DFT results

- adsorbate-free Cu(100), C atom (in CH3; bonded to 3 H, and to 2 Cu of the surface; one of 2 alike) of reacted InMe3 (split into CH3In (on Cu) and 2 × CH3 (on Cu)), adsorption density 0.99 nm⁻²: RPBE ΔSCF on r2SCAN+rVV10 geometries (remark: not checked against measurements; other products may be lower) core-level C 1s binding-energy shift (relative to C bonded to 3 H and In in gaseous InMe3, after adding the adsorbate-free surface's work function) -1.41 eV